First-principles data

Q: What does r²SCAN shifted to the HSE06 gap give for Mg2(SO3)(SO4) [P-1]?
A: The static index of refraction (electronic only) is 1.60, the electronic part of the relative permittivity (εel) is 2.55, the real refractive index (589 nm) is 1.61, the optical birefringence (λ → ∞) is 0.088, the refractive-index anisotropy at 589 nm is 0.092 and the Abbe number is 65.